Computed values

Within r2SCAN meta-GGA, ordered W0.5Mo0.5Al (P4mm, no. 99) is found to have a minimum tungsten–molybdenum bond distance d_min of 2.66 Å and a closest Al–Al contact distance of 2.72 Å.

Within r2SCAN meta-GGA, Ba2Pd3Sn (R-3m, no. 166) is found to have a 5d-projected local density of states at the Fermi level per eV per barium atom of 0.86, a 4d-projected local density of states at the Fermi level per eV per palladium atom of 0.39, a 5s-projected local density of states at the Fermi level per eV per tin atom of 0.15 and a 5p-projected local density of states at the Fermi level per eV per tin atom of 0.48.

Within r2SCAN meta-GGA, LaTh3N4 (Cmmm) is found to have a (ρλ)_max (worst transport axis) of 14.9 ×10⁻¹⁶ Ω m².

Within r2SCAN meta-GGA, HfTi3 (P63/mmc) is found to have a N(EF) with SOC of 0.88 per eV per atom and a cohesive energy with SOC of 4.96 eV atom⁻¹.